Calculations on BaCuF5 [Immm] with DFT (r2SCAN) yield a me* along b of 2.2 m_0 and a c-axis electron effective mass of 6.4 m_0.
With r2SCAN+rVV10, we obtain for Pm2Se6Tl3Y [C2/m] an electron effective mass along [100] of 0.51 m_0, a me* along b of 0.56 m_0 and an electron effective mass perpendicular to the ab plane of 5.8 m_0.
Calculations on ordered CsNaPS3 [C2/m] with r2SCAN+rVV10 yield a me* along b of 0.49 m_0, an electron effective mass at 10° from the normal to the ab plane of 0.79 m_0 and an effective mass mn* for electrons 10° away from the a axis of 1.1 m_0.
Calculations on CsMn4As3 [P4/mmm] with DFT (r2SCAN) yield an electron mass m* in the basal (ab) plane of 1.1 m_0 and a c-axis electron effective mass of 2.6 m_0.
With r2SCAN+rVV10, we obtain for C19H15NO4 [P-1] an electron mass 8° off the [110] direction of 1.9 m_0 and an electron mass 19° off the [1−10] direction of 5.2 m_0.
With DFT (r2SCAN), we obtain for BiCa2O6Ta [P21/m] an electron m* at 8° relative to the c axis of 0.61 m_0, a me* (8° from a*) of 0.73 m_0 and a me* along b of 1.2 m_0.
Calculations on Zn2V3O8 [P-1] with r2SCAN+U yield a me* at 2° from b of 2.3 m_0 and a me* (11° from a*) of 6.1 m_0.
Calculations on ordered W0.25Mo0.75SeS [P-6m2] with r2SCAN+rVV10 yield an electron mass m* in the basal (ab) plane of 0.43 m_0.
With r2SCAN+rVV10, we obtain for AgI3K2 [Pnma] a me* along b of 0.26 m_0, an electron effective mass along [100] of 0.37 m_0 and a c-axis electron effective mass of 0.40 m_0.
Calculations on Ca2CeZrAs4 [P2/m] with DFT (r2SCAN) yield a me* along b of 0.21 m_0, an electron mass 3° off the [101] direction of 0.31 m_0 and an electron mass 4° off the [10−1] direction of 2.1 m_0.
With r2SCAN+rVV10, we obtain for C4H6MnN6O3 [P21/c] a c-axis electron effective mass of 1.6 m_0.
With DFT (r2SCAN), we obtain for Li3MnPtO6 [C2] a me* (9° from a*) of 3.8 m_0, a me* along b of 4.3 m_0 and an electron m* at 9° relative to the c axis of 7.2 m_0.